First-principles data

We ran HSE on gold replacing antimony (5-fold site) in stibnite (S<sub>3</sub>Sb<sub>2</sub>) (1-in-16 replacement) and found that its theoretical maximum gap around the Fermi energy is 0.988 eV and its theoretical highest occupied to lowest unoccupied eigenvalue gap is 0.988 eV. When undoped S3Sb2 (antimonite, Pnma) is measured, the band gap is 1.7 eV.